DFT results

crystal  space group  system  theory  remark  result
cyclo[CH₂CH₂CHCHCH] on the Al termination of θ-CuAl₂(001)  -  -  r2SCAN+rVV10//rev-vdW-DF2  the same calculation in rev-vdW-DF2 missed its lab check  formation energy relative to CH₄(g) and H₂(g) 4.56 eV
monoclinic ZrO2  P21/c  interstitial F, net spin 1 μB at charge 0 and 0 μB at charge -1, in a metastable form at charge 0  DD-r2SCAN  such barriers missed their lab check, and real ones can be far lower  classical electron capture barrier at charge 0 from the configuration coordinate diagram 1.09 eV; activation barrier for capture of an electron at charge 0, Marcus model 1.27 eV
gas-phase dissociative ionization e⁻ + SnH2(PMe3) → SnH(PMe3)⁺ + H + 2 e⁻  -  -  PBE0-D3(BJ)//ωB97X-D3(BJ)  not checked against measurements  0 K thermochemical limit for the reaction 8.47 eV
V_O near the a-SiO₂/a-InGaZnO₄ interface, model 2  -  6.6 Å into the amorphous InGaZnO4 from interface 1, total charge +1, reaction: H in the O vacancy → the vacancy + H on a nearby anion  HSE06 + transition-state theory with a kT/h prefactor  one path at one site in one model; not checked against measurements  log10 of the zero-point-energy-corrected forward reaction frequency in Hz (s⁻¹) at 125 °C -4.4; log10 of the zero-point-energy-corrected forward reaction frequency in Hz (s⁻¹) at 400 °C 2.9
polarite (BiPd)  -  at the r2SCAN equilibrium geometry, lattice constants ordered b < a < c  r2SCAN + spin-orbit coupling + Boltzmann transport with a constant mean free path  the same calculation in r2SCAN missed its lab check  ordinary Hall coefficient for B ∥ a and ωcτ ≪ 1 at 295 K (RH < 0 for electrons) 1.33 ×10⁻¹⁰ m³/C; weak-field ordinary Hall coefficient at 295 K with the magnetic field along the b axis 1.45 ×10⁻¹⁰ m³/C; low-field ordinary Hall coeff. (295 K, B ∥ c, n-type negative) 2.65 ×10⁻¹⁰ m³/C; orientation-averaged normal Hall coefficient at 295 K (low field, negative for n-type conduction) 1.81 ×10⁻¹⁰ m³/C
low-density amorphous InGaZnO₄ (5.53 g/cm³)  -  O atom (bonded to 2 In and 1 Ga; 2.93 Å from the defect) at an O vacancy holding one H (charge -1; as H on metal; the missing O was bonded to 2 In and 1 Zn; nearest metals Zn at 1.7 Å, In at 1.7 Å, In at 2.3 Å, Zn at 3.2 Å and In at 3.3 Å)  LAK on r2SCAN geometries  such values missed their lab check; a learned potential made the glass; metals trap two of the electrons, and in HSE06 such forms are almost never as stable as charge +1  C_Q(¹⁷O) 3.93 MHz
tricarbonyl(2,3-dimethylbutadiene)ruthenium adsorbed on Si(100)-(2×1), with one OH and one H on each dimer, and every OH on the same side of the row  -  molecular adsorption, coverage 0.85 nm⁻²  RPBE-D3//r2SCAN+rVV10  not checked against measurements  energy of adsorption, negative when adsorption is favorable -0.60 eV
gas-phase dissociation Ir(allyl)(CO)⁺ → Ir(CO) + allyl⁺  -  -  ωB97M-V//ωB97X-D3(BJ)  not checked against measurements  fragmentation energy at 0 K 3.61 eV
RhH(CO)₄(ads) → RhH(CO)₃(ads) + CO(ads) on Rh(111)  -  -  rev-vdW-DF2  this method puts whole depositions too far uphill; a bond is so stretched that an adsorbate may be little more than its pieces  ΔrE for separately adsorbed species -1.12 eV
gaseous AlHPh  -  name: hydrido(phenyl)aluminium  binary-encounter-Bethe (BEB) theory on Hartree-Fock orbitals with an ωB97M-V threshold  not checked against measurements  total electron-impact ionization cross section Q_ion(50 eV) 15.8 Å²; total electron-impact ionization cross section Q_ion(70 eV) 16.3 Å²; total electron-impact ionization cross section Q_ion(100 eV) 15.6 Å²; total electron-impact ionization cross section Q_ion(200 eV) 12.0 Å²; total electron-impact ionization cross section Q_ion(500 eV) 6.90 Å²; total electron-impact ionization cross section Q_ion(1000 eV) 4.15 Å²
CH₃C(CH₂)(CH₃)NH₂(ads) → CH₃C(CH)(CH₃)NH₂(ads) + H(ads) on the Ni(111) surface  -  -  rev-vdW-DF2  -  C–H distance in the transition state, breaking bond 1.59 Å; transition-state imaginary-mode wavenumber with immobile slab atoms, sign dropped 922 1/cm; net QTAIM charge on the adsorbate in the transition state -0.24 e; zero-point vibrational energy correction to the forward reaction barrier -0.13 eV
a-SiO₂ with a low mass density  -  reaction Si-O + HF → Si-F + H-O of one molecule with one Si-O bond, representative scissile bond of 1.61 Å, attacked Si center 4-fold coordinated by O, departing O 2-fold by Si with a bond angle of 146°  PBE0-D3(BJ) on r2SCAN+rVV10 geometries  the glass is a bond-switching model  computed zone-center band gap of the bare supercell before adding the molecule 8.24 eV; computed Eg(Γ) of the cell in the reactant complex 8.23 eV
MoO(OH)Br₂* → MoOBr₂* + OH* on Si-terminated tetragonal MoSi₂(112)  -  -  RPBE//rev-vdW-DF2  the surface itself rearranges  activation energy from the adsorbed reactant 0.05 eV
a shorted capacitor of polar (Pca21) Hf0.5Zr0.5O2 (001) between Mo(110) electrodes  -  8 cation planes thick, ordered alloy, bcc Mo strained to fit the film, abrupt single-domain model, polarization counted from cubic fluorite, with 1/2 N added for each outermost cation at its top interface, polarized toward the top interface, planes counted from the interface that the polarization points away from  r2SCAN+rVV10  not checked against measurements  out-of-plane polar off-centering of cations relative to anions in cation plane 2 0.28 Å; out-of-plane polar off-centering of cations relative to anions in cation plane 3 0.29 Å; out-of-plane polar off-centering of cations relative to anions in cation plane 4 0.29 Å; out-of-plane polar off-centering of cations relative to anions in cation plane 5 0.30 Å; out-of-plane polar off-centering of cations relative to anions in cation plane 6 0.30 Å; out-of-plane polar off-centering of cations relative to anions in cation plane 7 0.31 Å
gas-phase reaction SnH2I2 → SnHI2 + H  -  -  CCSD(T)//PBE0-D3(BJ)  -  BDE at 298 K 290.5 kJ/mol
I2 adsorbed on the Al-terminated Al₃Ta(110) surface  -  -  r2SCAN+rVV10//rev-vdW-DF2  the same calculation in rev-vdW-DF2 missed its lab check on binding energies; some starts fell apart, so it may be short-lived  harmonic Gibbs free energy of adsorption at 10 Pa and 200 °C -0.35 eV; harmonic Gibbs free energy of adsorption at 10 Pa and 300 °C -0.12 eV; harmonic Gibbs free energy of adsorption at 10 Pa and 400 °C 0.11 eV
amorphous In-Ga oxide (In:Ga = 1:2)  -  O vacancy (charge +1)  LAK on r2SCAN geometries  not checked against measurements; a learned potential made the glass; such forms are almost never the stable ones; some sites may ionize in a larger cell  square root of the second central moment of the full In, Ga and H EPR hyperfine pattern (mean over 25 sites) 172.7 mT; minimum standard deviation of the full EPR spectrum due to In, Ga and H hyperfine coupling among 25 sites 54.8 mT; maximum standard deviation of the full EPR spectrum due to In, Ga and H hyperfine coupling among 25 sites 646.9 mT; 1σ spread over 25 sites in the rms width of the full EPR spectrum due to In, Ga and H hyperfine splittings 147.8 mT
monoclinic B₄C  Cm  Fe in an interstitial position  G₀W₀@r2SCAN + r2SCAN relaxation energies  a lower state may be missing; less sure for a partly filled d or f shell; the host's gap may be too narrow; not converged with the cell's size; not checked against measurements  (-1/-2) level relative to the valence band maximum 3.53 eV
wurtzite AlN  P6₃mc  Ge-for-N substitution, minimum-energy configuration at every charge state  HSE06  not checked against measurements  ΔE^f (q = +1, EF = Ev, hydrostatic, ΔV/V0 = -1.5%) 342 meV; ΔE^f (q = +1, EF = Ev, hydrostatic, ΔV/V0 = +1.5%) -335 meV; formation energy at -2% (001) biaxial strain relative to the unstrained crystal, charge state +1, Fermi level at the valence band maximum 350 meV; formation energy at +2% (001) biaxial strain relative to the unstrained crystal, charge state +1, Fermi level at the valence band maximum -600 meV; E_form(ε = -1%) − E_form(ε = 0), uniaxial σ ∥ [100], q = +1, EF = EV, lowest-energy orientation 49 meV; E_form(ε = +1%) − E_form(ε = 0), uniaxial σ ∥ [100], q = +1, EF = EV, lowest-energy orientation -142 meV
bare TiN(100)  -  2,2,6,6-tetramethyl-3,5-heptanedione (enol) adsorbed, 1.78 nm² cell  RPBE//r2SCAN+rVV10  not checked against measurements  non-dissociative adsorption energy (negative if bound) 0.54 eV
isolated neutral Kr–Pb diatomic system  -  lowest-lying state found, unrestricted orbitals  scalar-relativistic r2SCAN  -  ⟨S²⟩ value at R = 0.8 Å 2.03; ⟨S²⟩ value at R = 0.9 Å 2.02; ⟨S²⟩ value at R = 1 Å 2.02; ⟨S²⟩ value at R = 1.1 Å 2.01; ⟨S²⟩ value at R = 1.2 Å 2.01; ⟨S²⟩ value at R = 1.3 Å 2.01
polar Pca2₁ ZrO₂ containing Al on 6.25% of cation sites together with compensating O-site vacancies on 1.56% of O sites  -  Zr₃₀Al₂O₆₃ SQS supercell, one configuration, matched to the polar phase's (111) plane at 0% biaxial strain, own lowest-energy orientation  HSE06 on r2SCAN+rVV10 geometries  not checked against measurements  highest occupied level relative to that of the polar Pca2_1 film, aligned at the anions 0.00 eV; anion-aligned conduction band edge, with the polar Pca21 film's conduction band edge as zero 0.00 eV
CHOH(ads) → HCO(ads) + H(ads) on the Co(0001) surface  -  -  harmonic transition-state theory on rev-vdW-DF2  this method missed its lab check on barriers  log10 kf(200 °C) in s⁻¹ 6.5; log10 kf(300 °C) in s⁻¹ 7.7; log10 kf(400 °C) in s⁻¹ 8.5; base-10 logarithm of the per-site reverse rate constant in s⁻¹ at 300 °C and unit coverages 3.0
adsorption structure of SiCl₄ on bare, non-hydroxylated α-Al₂O₃(0001)  -  coverage 0.73 per nm², reacted: split into SiCl3 (on Al and O) and Cl (on Al), 1 Si-Cl bond opened  ωB97M-V//r2SCAN+rVV10  not checked against measurements; other products may be lower  reactive adsorption energy relative to the gas-phase molecule (negative = exothermic) -2.27 eV